First-principles data

alpha-Al2O3 (R-3c), V_O–Si_Al center, charge -2, spin 1/2, about C1 symmetry, nucleus: Si with 1 O at 1.90 Å, part of the defect and with the most spin / r2SCAN on HSE06 geometries / Voronoi atomic spin population ρ: 0.596 electrons
formation of Pt(CH3)* and CH4* from Pt(CH3)2* and H* on the Si-terminated (011) facet of PtSi (unit cell with b < a < c) / rev-vdW-DF2 (remark: this method puts whole depositions too far uphill; a pose with a barely broken bond is lower) / reaction energy relative to isolated adsorbed species, without coadsorbate interactions: 0.22 eV
glassy Si4O5N2, reaction Si-O + NH3 → Si-NH2 + H-O of one molecule with one Si-O bond, single typical site: bond length 1.62 Å, Si under attack with 3 O and 1 N neighbors, departing O with 2 Si neighbors and a bond angle of 124° / PBE0-D3(BJ) on r2SCAN+rVV10 geometries (remark: the same calculation in r2SCAN+rVV10 missed its lab check on reaction energies; a learned potential made the glass; other bonds change too; the attacked bond doesn't fully break) / ΔrE relative to the infinitely separated molecule and glass, negative if exoergic: 1.36 eV
am-SiO2 with a surface OH concentration of 4.1 per nm², O atom (in C2H4O; bonded to C, and to Si of the surface; accepting an H bond from O) of reacted MeCHO (inserted into a surface Si-O bond), adsorbed at an areal density of 0.69/nm² / HSE06 ΔSCF on r2SCAN+rVV10 geometries (remark: not checked against measurements; one small patch, and a learned potential made the glass; the surface is metastable, as it has a lower form; other products may be lower) / core-level O 1s binding-energy shift (relative to O bonded to C in gaseous MeCHO): -0.08 eV
clean Rh(111) surface, surface Rh atom (bonded to 9 Rh, and to Si of the adsorbate; level with the adsorbate-free surface's top heavy atom; one of 2 alike) beside reacted SiBr4 (split into BrSi (on Rh) and 3 × Br (on Rh)), adsorbed at an areal density of 1.01/nm² / PBEsol ΔSCF on r2SCAN+rVV10 geometries (remark: its lab check passed, but had no case like this; other products may be lower) / Rh 3d5/2 core-electron binding energy (CEBE) from EF on a scale anchored to one measured line: 306.92 eV / Rh 3d5/2 BE shift from the substrate signal: -0.30 eV
Ga1 In1 O4 Zn1 (R3m), vanadium-on-In substitution / r2SCAN / number of unpaired spins in charge state +2: 0.0 / number of unpaired spins in charge state +1: 1 / number of unpaired spins in charge state 0: 2 / on-site magnetic moment of V in the +1 charge state, integrated over the PAW sphere: 1.00 μB / on-site magnetic moment of V in the 0 charge state, integrated over the PAW sphere: 1.85 μB
decomposition of surface-bound SiHBr2 to surface-bound SiBr2 and hydrogen adatom on Mo(111) / rev-vdW-DF2 (remark: not checked against measurements) / reaction energy relative to isolated adsorbed species, without coadsorbate interactions: -0.37 eV
amorphous TaN with one added Re atom, largest interstitial voids as initial sites, relaxed, arithmetic mean over sites / r2SCAN (remark: this method missed its lab check; a learned potential made the glass; the glass settled further at some sites; single hops understate the barrier to diffusion) / minimum single-hop barrier: 2.05 eV / transition-state solution energy for the easiest hop, relative to bulk rhenium: 3.42 eV
a free-standing (-111) film of 5 cation layers cut from monoclinic (P21/c) ZrO2, with 4 × (O replaced by 2 F) on each face per 44 Å² cell / r2SCAN+rVV10 (remark: the same calculation in HSE06 missed its lab check; the k-mesh can miss a band edge) / depth of the bulk valence band maximum below the average of the two surface vacuum levels: 9.76 eV
4H-SiC, Cl_C, 4H polytype, charge +2, spin 1/2, on the hexagonal site of C, about Cs symmetry, nucleus: Si with 4 C at 1.87 to 1.90 Å, 3.15 Å from the atom with the most spin, mean of 2 alike / PBEsol on HSE06 geometries (remark: the isotropic part lacks core polarization) / Fermi-contact hyperfine coupling a for silicon-29: -23.8 MHz / ²⁹Si anisotropic hyperfine parameter b (with A∥ = a + 2b): -1.40 MHz
B3 AlAs, Fe_Al, defect conc. 1E20/cm3, q = -1, 4 unpaired e⁻, excl. free-carrier scattering / HSE06 (partly with r2SCAN force constants) + T-matrix and Boltzmann transport (remark: the same calculation in r2SCAN missed its lab check on dopants that give free carriers; the defect's scattering is probably a little low; leaves out scattering by the defect's spin or reorientation) / κ_lat(200 K): 66.5 W/mK / κ_lat(400 K): 37.0 W/mK / κ_lat(600 K): 25.9 W/mK
polar Pca2₁ ZrO2 with anion-site N at 3.12% and charge-compensating O vacancies at 1.56% of the O sites, σ = 0, Zr32O61N2 simulation cell, monodomain, direction 1 = longest axis, direction 3 = +P defined from the fluorite structure / HSE06 (remark: not checked against measurements) / C11: 358 GPa / C22: 400 GPa / C33: 405 GPa / C23: 134 GPa / C13: 106 GPa / C12: 139 GPa
decomposition of surface-bound CH2CHC(O)CHCCC to surface-bound CH2CC(O)CHCCC and hydrogen adatom on Ir(211) / optB88-vdW//rev-vdW-DF2 (remark: the same calculation in rev-vdW-DF2 missed its lab check; the barrier may be far too high, as the path may not begin at the reactant's lowest pose) / transition-state energy relative to the adsorbed reactant: 0.82 eV
reaction Ru(PhEt)(chd)* → Ru(cyclo[CH2CHCHCHCHCH])(PhEt)* + H* on Ru(0001) precovered with 10.1 H per nm², 1.59 nm² cell, PhEt: ethylbenzene, chd: 1,3-cyclohexadiene / rev-vdW-DF2 (remark: this method missed its lab check on clean surfaces' barriers; the search may have missed a lower arrangement of the layer; any barrier to entering the layer is left out) / TS energy vs. gas-phase reactant: -0.40 eV
aqueous species Cu(C2H3O2)(H2O)5⁺, octahedral, doublet, ligand bound by 1 carboxyl O; ligand, in any protonation state: acetate / B3LYP-D4/C-PCM with 12 explicit outer waters / average Cu–O bond distance for coordinated carboxy groups: 2.001 angstrom / Cu–water bond distance (avg.): 2.186 angstrom / number of solute–H···OH₂ hydrogen bonds to the outer waters: 9 / count of accepted hydrogen bonds from outer-sphere water: 7
gas-phase reaction YPhCl2 → YCl2 + Ph / ωB97M-V//PBE0-D3(BJ) (remark: not checked against measurements) / BDE_298: 341.1 kJ/mol / reaction Gibbs free energy at 298 K and 1 bar: 292 kJ/mol / reaction Gibbs free energy at 500 K and 1 bar: 257 kJ/mol / reaction Gibbs free energy at 700 K and 1 bar: 221 kJ/mol